Na2MgIn4 (I4/mmm) / DFT-r2SCAN / net magnetic moment: 0.00 μB/atom